First-principles data

AgBi2IrO8 [Cmmm]
functional: r2SCAN
number of electrons in occupied 5d states per Ir atom: 6.2
mean energy of the filled iridium 5d states measured from the Fermi level: -4.69 eV
number of electrons in occupied 2p states per O atom: 4.9
mean energy of the filled oxygen 2p states measured from the Fermi level: -3.71 eV

CaRhCuSi2 [I-4m2]
functional: r2SCAN
number of electrons in occupied 4d states per Rh atom: 8.5
mean energy of the filled rhodium 4d states measured from the Fermi level: -3.12 eV
number of electrons in occupied 3d states per Cu atom: 9.7
mean energy of the filled copper 3d states measured from the Fermi level: -3.77 eV
number of electrons in occupied 3p states per Si atom: 3.2
mean energy of the filled silicon 3p states measured from the Fermi level: -3.49 eV